## insertion reaction Al(CH3)2Cl + SiCl2 → Al(SiCl3)(CH3)2 in the gas phase
collision-limit rate theory on PW6B95-D3(BJ)//ωB97X-D3(BJ) results
remark: the same calculation in ωB97M-V missed its lab check on rates; no saddle was found, and the real rate may be far lower; may be far slower at low pressure
log10 of an upper bound on the rate constant in cm³ molecule⁻¹ s⁻¹ (100 °C, high-pressure limit): -9.5
log10 of an upper bound on the rate constant in cm³ molecule⁻¹ s⁻¹ (200 °C, high-pressure limit): -9.4
log10 of an upper bound on the rate constant in cm³ molecule⁻¹ s⁻¹ (300 °C, high-pressure limit): -9.4
log10 of an upper bound on the rate constant in cm³ molecule⁻¹ s⁻¹ (400 °C, high-pressure limit): -9.6

## transition state for diffusion of H into the Al-terminated γ-TiAl(110) surface, indices of the four-atom cell, 1.5 H atoms/nm², between its most stable site up to 2.15 Å deep and that 2.15 to 4.3 Å deep
rev-vdW-DF2 results
vibrational frequency of H in the fixed host (lower of two modes across the path): 1477 cm⁻¹
vibrational frequency of H in the fixed host (higher of two modes across the path): 1801 cm⁻¹

## amorphous Si52N56H16 (a model of Si-rich SiN:H at 13 at.% H concentration), reaction Si-N + HF → Si-F + H-N of one molecule with one Si-N bond, at one 1.79 Å bond picked for a low product, with the attacked Si bonded to 3 N and 1 Si, and the leaving N to 3 Si at angles of 111° and 128° to the bond
r²SCAN+rVV10 results
remark: this method missed its lab check on reaction energies; the glass is a bond-switching model
free energy of reaction (each gas at 1 bar, 25 °C): -1.34 eV
free energy of reaction (each gas at 1 bar, 400 °C): -0.72 eV
free energy of reaction (each gas at 1 bar, 900 °C): 0.07 eV

## bixbyite indium(III) oxide, O_i center, charge -1, spin 1/2, about C1 symmetry, nucleus: In with 7 O at 2.15 to 2.33 Å, 2.15 Å from the atom with the most spin
DD-PBE0 on HSE06 geometries results
remark: this charge is never the stable one; the isotropic part lacks core polarization
isotropic ¹¹⁵In hyperfine coupling a: -167 MHz
axial ¹¹⁵In hyperfine coupling b (A∥ = a + 2b): -3.68 MHz

## gallium nitride, Ga_N center, total magnetic moment 0 μB for q = +4 and 1 μB for q = +3
HISS results
remark: one charge is never the lowest (negative U); an unsure charge correction; such values missed their lab check
relaxation energy (charge +4, from the geometry of charge +3): 0.73 eV
Huang Rhys factor (charge +4, from the geometry of charge +3): 23
effective phonon energy (charge +4, along the +4/+3 configuration coordinate): 28 meV
relaxation energy (charge +3, from the geometry of charge +4): 0.78 eV
Huang Rhys factor (charge +3, from the geometry of charge +4): 22
effective phonon energy (charge +3, along the +4/+3 configuration coordinate): 31 meV

## hydroxylated α-cristobalite SiO2(101) with 4.9 single silanols per nm², reaction O-Ta(NMe2)4* + H → O-Ta(NMe2)3* + HNMe2 (ligand's removal by a hydrogen atom; following O-H* + Ta(NMe2)5 → O-Ta(NMe2)4* + HNMe2; the grafted Ta is bonded to one O of the surface), surface cell area 1.63 nm²
HSE06-D3(BJ)//r²SCAN+rVV10 results
remark: not checked against measurements; an electron probably moves on adsorption; the surface has already gained unpaired spins
activation barrier (from the adsorbed state): 0.28 eV

## β-Si3N4(0001) with 6.0 OH/nm² and 6.0 NH/nm², reaction O-H* + Hf(MeCp)2Me(OMe) → O-Hf(MeCp)2(OMe)* + CH4 (Hf(MeCp)2Me(OMe) = methoxo(methyl)bis(methylcyclopentadienyl)hafnium), 1.50 nm² surface unit cell
optB88-vdW//r²SCAN+rVV10 results
remark: r2SCAN+rVV10 missed its lab check on barriers; a lower path may exist; the slab has a lower form
activation barrier (from the adsorbed state): 0.88 eV
transition-state energy (relative to the separated reactants): -0.39 eV

## the gas-phase dissociation FeCp(CO)2⁺ → Fe(CO)2 + Cp⁺
ωB97M-V//ωB97X-D3(BJ) results
remark: not checked against measurements
dissociation energy at 0 K: 5.33 eV

## isolated slab with 8 metal-atom layers built from bulk ferroelectric Pca21 HfO2 in the (110) orientation, polarization axis c, -3% applied biaxial strain, adsorbate-free
LDA on r²SCAN+rVV10 geometries results
remark: not checked against measurements; it may have no barrier to the lower form; only metastable
surface energy (mean of both faces, relative to the equally strained crystal): 2.06 J/m2
energy relative to the bulk monoclinic (P21/c) phase without strain: 644.4 meV per cation
magnitude of the difference between its faces' vacuum levels: 0.01 eV

## Si0.5Ge0.5(100) with Si–OH and Ge–H on every dimer, alternating sides along the dimer row, surface Si atom (bonded to O and 2 Ge, and to O of the adsorbate; 1.1 Å below the adsorbate-free surface's top heavy atom) beside reacted MoO2Cl2 (split into Cl2MoO (on Ge and H) and O (on Ge and Si)), 0.82 nm⁻² coverage
r²SCAN on r²SCAN+rVV10 geometries results
remark: one random arrangement of the alloy; other products may be lower
Bader charge of Si (ground state): 1.86 e
Bader charge of Si (with the core hole, counting its charge): 1.40 e

## molybdenum disilicide (space group I4/mmm), C11b structure, (001)[100] shear, all other stress components relaxed
r²SCAN results
distance between the Si-Si neighbours that the load stretches most (at 17.5% shear strain): 2.847 Å
distance between the Si-Si neighbours that the load stretches most (at 21% shear strain): 2.909 Å
distance between the Si-Si neighbours that the load stretches most (at 23.2% shear strain): 2.995 Å
distance between the Si-Si neighbours that the load stretches most (at 23.9% shear strain): 3.024 Å
distance between the Si-Si neighbours that the load stretches most (at 24.5% shear strain): 3.056 Å
distance between the Si-Si neighbours that the load stretches most (at 25.4% shear strain): 3.104 Å

## reaction Ru(cymene)(tmm)(g) + 14 O2(g) → Ru(s) + 14 CO2(g) + 10 H2(g), cymene: p-cymene, tmm: trimethylenemethane
RPBE//rev-vdW-DF2 results
remark: this method missed its lab check, putting depositions too far uphill
electronic reaction energy: -54.23 eV
reaction free energy with each gas at 1 bar (200 °C): -60.53 eV
reaction free energy with each gas at 1 bar (300 °C): -61.54 eV
reaction free energy with each gas at 1 bar (400 °C): -62.58 eV